Calculated properties

1. monoclinic HfO₂ in No. 14, W–Mg defect pair (W_Hf–Mg_Hf): HSE06 total magnetic moment in charge state 0 0 Bohr magnetons, total magnetic moment in charge state -1 1 Bohr magnetons, total magnetic moment in charge state -2 2 Bohr magnetons, total magnetic moment in charge state -3 3 Bohr magnetons